DFT results

DFT (r2SCAN) gives interstitial Al at the Frank partial of vacancy type in Si in Fd-3m (Burgers vector 1/3⟨111⟩, line along ⟨110⟩, fault plane (111), core structure: 5/7 ring, with every atom fourfold, one defect per 15.4 Å of line) (remark: this method missed its lab check) a binding energy to the dislocation (positive if they attract, Fermi level at mid-gap, charge 0 at the core and +1 in the bulk) of 1.59 eV and a binding energy to the dislocation (positive if they attract, charge +1) of 1.45 eV.
B2GP-PLYP-D3(BJ)//ωB97X-D3(BJ) gives the gas-phase ion-pair formation e⁻ + TiCpH3 → TiCpH2⁺ (rearranged) + H⁻ + e⁻ (remark: not checked against measurements) a thermochemical threshold energy at 0 K of 8.23 eV.
DFT (LDA) predicts that Be-alloyed rock-salt MgO containing 1 Be in place of Mg per 16 formula units ((001)-oriented film under -2% biaxial strain, monoclinic Cm phase, pseudocubic axes with a ≤ b) (remark: not checked against measurements) has a lattice constant a of 4.064 Å, a lattice constant b of 4.064 Å, a lattice constant c of 4.199 Å, a volume per formula unit of 17.33 Å³ and a largest deviation of a cell angle from 90° of 0.2 degrees.
harmonic transition-state theory on RPBE//rev-vdW-DF2 predicts that the reaction Co(tmeda)Cl* + Al(CH3)3Cl* → Co(tmeda)(CH3)Cl* + Al(CH3)2Cl* on Al/Co-terminated CoAl(110) (tmeda: tetramethylethylenediamine) (remark: only an estimate, as no saddle converged) has a log10 of the backward rate constant in s⁻¹ (300 °C, per site at unit coverages) of 3.8.
r2SCAN+rVV10//rev-vdW-DF2 gives the reaction Ru(acac)2(CO)2(g) + SiH4(g) → RuSi(s) + 2 CH3CHO(g) + 2 C2H4(g) + 4 CO(g) + H2(g) (acac: acetylacetonate) (remark: this method missed its lab check, putting depositions too far uphill) an electronic reaction energy of 5.55 eV, a reaction free energy with each gas at 1 bar (200 °C) of -0.15 eV, a reaction free energy with each gas at 1 bar (300 °C) of -1.23 eV and a reaction free energy with each gas at 1 bar (400 °C) of -2.31 eV.
r2SCAN+rVV10 gives anatase TiO₂:Ca,H (1 Ca replacing Ti, 2 interstitial H, 8-formula-unit cell) (lowest-energy configuration found, zero stress, space group P1) (remark: not checked against measurements) an effective coordination number of Ca of 5.8, a largest displacement of Ca from its ideal site of 0.08 Å, a largest displacement of O from its ideal site of 0.91 Å, a mean bond length of H of 0.976 Å, a shortest bond of H of 0.972 Å and an effective coordination number of H of 1.
rev-vdW-DF2 gives CH₃C(CH)CHC(CH₂)CH₃_ads on ruthenium (101̄5) a shortest bond from adsorbate C to surface Ru of 2.10 Å, a shortest bond from adsorbate H to surface Ru of 1.78 Å, a C-H bond length within the adsorbate of 1.24 Å and a longest C-C bond length within the adsorbate of 1.52 Å.
DFT (r2SCAN) predicts that wurtzite-type ZnO containing Ti at 4.17% of cation sites and charge-balancing cation vacancies at 4.17% of cation sites (zero pressure, one Zn₄₄Ti₂O₄₈ SQS) (remark: not checked against measurements) has a lattice constant a of 3.243 Å and a lattice constant c of 5.204 Å.
transition-state theory on optB88-vdW//r2SCAN+rVV10 predicts that the reaction [CHO2]* + MoCl5 → Cl* + [CHO2]MoCl4 at a full inhibitor layer of HCOOH (bound by HCOOH + OH* → CHO2* + H2O; 4.1 per nm²), less one molecule per cell, on a-SiO₂ with a surface OH coverage of 4.1 per nm² (1.45 nm² supercell, gas pressure 10 Pa) (remark: not checked against measurements; a higher saddle may lie on the way; an unconfirmed saddle; one patch of a glass that a learned potential made; the slab has a lower form; with estimated vibrations) has a Arrhenius activation energy of the reaction from the adsorbed state (400 °C) of 1.19 eV, a log10 of the rate constant of the reaction from the adsorbed state in s⁻¹ (400 °C) of 3.7, a log10 of the reverse rate constant in s⁻¹ (400 °C) of 8.2 and a log10 of the reaction probability per collision (400 °C) of -6.6.
rev-vdW-DF2//r2SCAN+rVV10 gives the ligand transfer O* + SF4 → O-SF3* + F*, which hands F to a top Zn atom (originally bonded to 3 O) on bare wurtzite ZnO(10-10) (1.34 nm² cell) (remark: not checked against measurements) an adsorption energy before reaction (negative if bound) of -1.27 eV and a reaction energy (from the separated reactants to the product) of -1.21 eV.
DFT (r2SCAN) gives Sn-site Be in cassiterite (stannic oxide) (remark: this charge state isn't settled) a distance from the Be atom to its nearest neighbour, O (charge +2) of 1.57 Å, a displacement of the Be atom from the lattice site (charge +2) of 0.80 Å, a distance from the Be atom to its nearest neighbour, O (charge +1) of 1.62 Å, a displacement of the Be atom from the lattice site (charge +1) of 0.73 Å, a distance from the Be atom to its nearest neighbour, O (charge -1) of 1.62 Å and a displacement of the Be atom from the lattice site (charge -1) of 0.79 Å.
DFT (r2SCAN) predicts that Si-site C neighboring N-site C in β-silicon nitride (charge +1, C1 symmetry, local vibrational mode: the 2nd highest of 4, in a phonon gap) (remark: its lab check passed, but had no case like this; the structure may be metastable in r2SCAN) has a harmonic wavenumber of 812 cm-1, a harmonic wavenumber (84-site cell, one k-point) of 803 cm-1 and a harmonic wavenumber (¹³C in place of ¹²C at both of the defect's C) of 805 cm-1.
r2SCAN+rVV10//rev-vdW-DF2 gives the dissociation of adsorbed NH₂NH into adsorbed NHNH and H on Mo(321) (remark: not checked against measurements) a reaction energy (each species adsorbed separately) of -0.84 eV.
hybrid DFT (HSE06) predicts that a vacant Si site near the interface between a pseudomorphic Si₀.₇₅Ge₀.₂₅ layer and its Si(001) substrate (0.7 Å into the Si from interface 1, at a site bonded to 4 Si, Fermi level at the VBM of Si0.75Ge0.25, against Si) (remark: one site in one model; a nearby site is lower; a lower state of another sort isn't counted; not checked against measurements) has a formation energy (charge +2) of 4.43 eV, a formation energy (charge +1) of 4.21 eV, a formation energy (charge 0) of 4.13 eV and a formation energy (charge -1) of 4.59 eV.
DFT (r2SCAN) predicts that an O atom (bonded to 3 In and 1 Ga; 3.34 Å from the defect) at an O vacancy holding one H (charge +1; as H on metal; the missing O was bonded to 2 In and 1 Ga; nearest metals Ga at 1.9 Å, In at 2.3 Å, In at 2.6 Å, Zn at 2.8 Å and In at 3.1 Å) in amorphous phase of InGaZnO₄ (270 K/ps quench) (remark: not checked against measurements; a learned potential made the glass; without the cell's charged background, about 0.2 eV higher per unit of positive charge; with the core hole its sign may differ) has an initial-state O 1s binding-energy shift (relative to its element's mean in the defect-free film) of 0.81 eV and an initial-state O 1s binding-energy shift (relative to the same atom without the defect) of 0.29 eV.
ωB97M-V/SMD//B3LYP-D4 predicts that the splitting of the germanium–hydrogen bond of GeH(SiH₃)₂–H (a cluster mimicking SiGe) by HF dissolved in water (3 additional explicit water molecules, 1 M etchant, direct pathway without adduct formation) (remark: this method missed its lab check; ωB97M-V's barriers for Ge and SiGe are far above those from measured etch rates) has a gas-phase electronic part of the Gibbs energy barrier at 25 °C of 127.4 kJ/mol, a continuum solvation part of the Gibbs energy barrier at 25 °C of -24.4 kJ/mol, a zero-point part of the Gibbs energy barrier at 25 °C of -4.1 kJ/mol, a thermal enthalpy part of the Gibbs energy barrier at 25 °C of 1.4 kJ/mol and an entropic (-TΔS) part of the Gibbs energy barrier at 25 °C of 46.9 kJ/mol.
r2SCAN + Landauer transport gives substitutional Ti on Si sites at the Σ11 (113)[11̄0] STGB in fluorite CoSi₂ (2.13 at/nm² of solute) (remark: this method missed its lab check on pure metals' clean boundaries; may not be converged) a specific resistance added to the clean boundary's of 0.71 fΩ m², a specific resistance of 2.70 fΩ m², a mean electron reflection probability of 68.4 % and a Landauer conductance per area of 0.2534 ×10¹⁵ S/m².
DFT (LDA) gives Pca2₁ ZrO₂ with Ba on 6.25% and W on 6.25% of the cation sites (zero pressure, one Zr₂₈Ba₂W₂O₆₄ SQS) (remark: linear only in small fields; functionals disagree widely) a mean static permittivity (at fixed strain) of 30.0, a static permittivity along the long axis a (at fixed strain) of 24.4, a static permittivity along b (at fixed strain) of 33.4 and a static permittivity along the polar axis c (at fixed strain) of 32.2.
ωB97M-V/C-PCM//B3LYP-D4 gives the aqueous cleavage of the Si-N bond of Si(NH2)3-N(SiH3)2 (a cluster model of silicon nitride) by water (3 further explicit waters, in pure water, associative path) (remark: this method missed its lab check; the change with temperature is unreliable; probably overstates the barrier, as another protonated group would leave first; ωB97M-V's Si-N barriers are far below those from measured etch rates) a log10 of the Eyring rate per bond in s⁻¹ (80 °C, in pure water) of -1.6 and a log10 of the Eyring rate per bond in s⁻¹ (160 °C, in pure water) of -0.6.
r2SCAN+rVV10 gives atomic H adsorbed on hydroxylated hexagonal La2O3(0001), with 10.0 OH per nm² (θ = 0.83 nm⁻²) (remark: a self-trapped state could be lower; distant slab atoms move, so it may depend on the cell's size; one of several forms of this termination; the surface is metastable, as it has a lower form) a nonlocal dispersion term of the adsorption energy of -0.12 eV, a zero-point energy change on adsorption of 0.31 eV and a highest harmonic wavenumber of the adsorbate of 2766 cm-1.
DFT-PBEsol predicts that Al-site W in Al₃Ru₂ in I4/mmm (Wyckoff position 2a of Al) (remark: not checked against measurements) has a formation energy relative to that of W's most stable site (extreme Ru-rich limit, where a native defect costs no energy) of 0.00 eV, a formation energy relative to that of W's most stable site (extreme Al-rich limit, where a native defect costs no energy) of 0.00 eV and a formation energy relative to that of W's most stable site (chemical potentials midway between their two extremes) of 0.00 eV.
PBE0-D3(BJ) predicts that the gas-phase reaction Si(OiPr)4 + HF → SiF(OiPr)3 + iPrOH (remark: not checked against measurements; the barrier from the reactants' complex may be much higher) has an activation enthalpy at 298 K (one step, from separated reactants) of 50.0 kJ/mol and an activation entropy at 298 K and 1 bar (one step, from separated reactants) of -149 J/(mol K).
optB88-vdW//rev-vdW-DF2 gives H₂O* + O* → 2 OH* on the Ir(211) surface (remark: not checked against measurements) a reaction energy (each species adsorbed separately) of -0.45 eV.
detailed balance with unit sticking on rev-vdW-DF2 predicts that Al(CH3CH(CH3)O)Cl2 adsorbed on Al-terminated γ-TiAl(110) (remark: this method missed its lab check on binding energies) has a log10 of the desorption rate constant in s⁻¹ (200 °C) of -8.7, a log10 of the desorption rate constant in s⁻¹ (300 °C) of -4.0 and a log10 of the desorption rate constant in s⁻¹ (400 °C) of -0.8.